DFT results

Crystal & Case & Theory & Remark & Result \\
\hline
atomic C adsorbed on Si-terminated ZrSi2(021) (axes c < a < b) & - & rev-vdW-DF2 & - & Bader net charge Q_ads -2.25 e; adsorption-induced work function change at a coverage of one adsorbate per 0.92 nm² -0.11 eV; highest harmonic vibrational frequency of the adsorbate 848 cm⁻¹ \\
CH3CH2CH on N-terminated ε-TaN(10-11) & - & rev-vdW-DF2 & - & Bader net charge Q_ads -0.80 e; adsorption-induced work function change at a coverage of one adsorbate per 1.12 nm² -0.39 eV; highest harmonic vibrational frequency of the adsorbate 3023 cm⁻¹ \\
C2H4 on CH3C-precovered Rh(111) (6.0 CH3C/nm²) & 1.01 nm² of surface per periodic cell & rev-vdW-DF2 & - & Bader net charge Q_ads -0.09 e; work function change upon adsorption, ΔΦ -0.13 eV; highest harmonic vibrational frequency of the adsorbate 3135 cm⁻¹ \\
BBB on Co/Si-terminated CoSi(100) & - & rev-vdW-DF2 & the surface itself rearranges; an adsorbed atom has sunk below the surface & Bader net charge Q_ads -1.48 e; adsorption-induced work function change at a coverage of one adsorbate per 1.17 nm² 0.26 eV; highest harmonic vibrational frequency of the adsorbate 935 cm⁻¹ \\
H2 adsorbed on bare NiSi(010), in the setting Pnma, whose b is the shortest axis & coverage 0.89 per nm², intact & r2SCAN+rVV10 & the thin slab distorts; the surface is metastable, as it has a lower form & sum of the net atomic Bader charges over the adsorbate -0.03 e; adsorption-induced work function change -0.22 eV \\
cyclo[CH(SiI)CHCHCHCH] adsorbed on Ni-terminated δ-Ni2Si(100) (axes b < a < c) & - & rev-vdW-DF2 & - & Bader net charge Q_ads -0.15 e; adsorption-induced work function change at a coverage of one adsorbate per 1.05 nm² -0.55 eV; highest harmonic vibrational frequency of the adsorbate 3064 cm⁻¹ \\
BuSH adsorbed on bare TiN(100) & coverage 0.86 per nm², intact & r2SCAN+rVV10 & - & sum of the net atomic Bader charges over the adsorbate -0.04 e; adsorption-induced work function change -0.48 eV \\
SiHI2* on Si-terminated TiSi2(021) (C49 phase, cell with a < c < b) & - & rev-vdW-DF2 & the surface itself rearranges; some starts fell apart, so it may be short-lived & Bader net charge Q_ads -0.71 e; adsorption-induced work function change at a coverage of one adsorbate per 1.36 nm² -0.49 eV; highest harmonic vibrational frequency of the adsorbate 2097 cm⁻¹ \\
SiH2(NMe2)2 adsorbed on bare RuAl(110) & molecularly adsorbed at 1.00 per nm² & r2SCAN+rVV10 & at best metastable, as a reacted form is lower in r2SCAN+rVV10 & sum of the net atomic Bader charges over the adsorbate -0.33 e; adsorption-induced work function change -0.83 eV \\
HI adsorbed on α-quartz SiO2(0001) with 9.7 geminal silanols per nm² & coverage 0.70 per nm², intact & r2SCAN+rVV10 & - & sum of the net atomic Bader charges over the adsorbate 0.02 e; vacuum level shift ΔE_vac due to adsorption 0.03 eV \\
CHNC adsorbed on Mo(111) & - & rev-vdW-DF2 & - & Bader net charge Q_ads -1.63 e; adsorption-induced work function change at a coverage of one adsorbate per 1.2 nm² 0.12 eV; highest harmonic vibrational frequency of the adsorbate 2945 cm⁻¹ \\
CH3CHC on Al/Co-terminated CoAl(110) & - & rev-vdW-DF2 & - & Bader net charge Q_ads -0.83 e; adsorption-induced work function change at a coverage of one adsorbate per 0.91 nm² -0.51 eV; highest harmonic vibrational frequency of the adsorbate 3004 cm⁻¹ \\
HfCp2Me2 adsorbed on bare β-Mo2N(001) & molecularly adsorbed at 0.69 per nm² & r2SCAN+rVV10 & partly dissociated, with a bond stretched by over 18%; the surface is metastable, as it has a lower form & sum of the net atomic Bader charges over the adsorbate -1.11 e; adsorption-induced work function change -0.40 eV \\
thiophene adsorbed on bare anatase TiO2(101) & molecularly adsorbed at 0.86 per nm² & r2SCAN+rVV10 & - & sum of the net atomic Bader charges over the adsorbate 0.08 e; vacuum level shift ΔE_vac due to adsorption -0.41 eV \\
TiF4 on clean α-Al2O3(0001) & molecularly adsorbed at 0.73 per nm² & r2SCAN+rVV10 & partly dissociated, with a bond stretched by over 18% & sum of the net atomic Bader charges over the adsorbate -0.56 e; vacuum level shift ΔE_vac due to adsorption 0.63 eV \\
SnCl4 adsorbed on bare NiAl(110) & coverage 1.08 per nm², intact & r2SCAN+rVV10 & partly dissociated, with a bond stretched by over 18%; at best metastable, as a reacted form is lower in r2SCAN+rVV10 & sum of the net atomic Bader charges over the adsorbate -2.16 e; adsorption-induced work function change 0.38 eV \\